Calculated properties

trigonal In3PSb2 (space group P3m1), Ge on the Sb site (GeSb) (site 2 of 2), 5.56% Ge doping | DFT-PBEsol | density of states within about 0.4 eV of the Fermi level 0.099 states/eV per atom
monoclinic Ti6CN5 (space group P2/m), vanadium on the Ti site (site 1 of 4), 16.7% V doping | TPSS | density of states within about 0.4 eV of the Fermi level 0.424 states/eV per atom
orthorhombic NbTi3Si4 (space group Pmmm) | DFT-PBEsol | density of states within about 0.4 eV of the Fermi level 0.614 states/eV per atom
trigonal ordered InP0.5Sb0.5 (space group P3m1), S on the Sb site (SSb), 25% S doping | DFT-PBE (remark: doubtful) | density of states within about 0.4 eV of the Fermi level 0.200 states/eV per atom
TaWO4 (space group Cmmm) | r2SCAN+rVV10 | density of states within about 0.4 eV of the Fermi level 0.398 states/eV per atom
hexagonal NbMoN2 (space group P-6m2) | DFT-PBE | density of states within about 0.4 eV of the Fermi level 0.411 states/eV per atom
hexagonal WTaS4 (space group P-6m2) | DFT-PBE | density of states within about 0.4 eV of the Fermi level 0.334 states/eV per atom
Mn3VAl2B4 (space group Cm) | DFT (LDA) | density of states within about 0.4 eV of the Fermi level 0.604 states/eV per atom